Calculated properties

Task: estimate the DFT (PBE) result for the (110) facet of CCr2NNb2 (P4mm, no. 99) (d_slab = 8.5 Å) (remark: doubtful).
Answer: vacuum work function 3.85 eV

Task: estimate the r2SCAN meta-GGA result for the (110) facet of Al4CoRh2Ru (P4mm, no. 99) (d_slab = 10.4 Å).
Answer: vacuum work function 4.82 eV

Task: estimate the r2SCAN meta-GGA result for the (11-20) facet of C2Nb3V (P3m1, no. 156) (d_slab = 7.7 Å).
Answer: vacuum work function 3.34 eV

Q: What does optB86b-vdW give for the (100) facet of RuSeTe (Pmn21, no. 31) (d_slab = 9.8 Å)?
A: The vacuum work function is 5.06 eV.

Q: What does r2SCAN meta-GGA give for the (11-20) facet of CHfNZr (R3m, no. 160) (d_slab = 4.9 Å)?
A: The vacuum work function is 3.23 eV.

Q: What does DFT-LDA give for the (111) facet of dicesium tin hexaiodide (Cs2SnI6) (Fm-3m, no. 225) (d_slab = 13.9 Å)?
A: The vacuum work function is 5.83 eV.

Q: What does DFT (PBEsol) give for the (11-20) facet of AgAuIn (R3m, no. 160) (d_slab = 4.7 Å)?
A: The vacuum work function is 4.66 eV.

Task: estimate the DFT-LDA result for the (100) facet of CMo2N3Ti2 (Imm2, no. 44) (d_slab = 4.3 Å).
Answer: vacuum work function 4.28 eV

Q: What does DFT-LDA give for a thin (010)-oriented layer of MnNb (~11 Å thick ({110} of the parent cubic lattice))?
A: The vacuum work function is 4.38 eV.

Q: What does revPBE give for the (111) facet of Al3Ir (Pm-3m, no. 221) (d_slab = 11.1 Å)?
A: The vacuum work function is 4.53 eV.

Q: What does r2SCAN meta-GGA give for the (10-11) facet of tin triphosphide (SnP3) (R-3m, no. 166) (d_slab = 5.4 Å)?
A: The vacuum work function is 4.10 eV.

Task: estimate the DFT-LDA result for a thin (001)-oriented layer of cobaltous oxide (CoO) (roughly 12 Å in thickness, outermost Co sites occupied by Mn).
Answer: vacuum work function 3.84 eV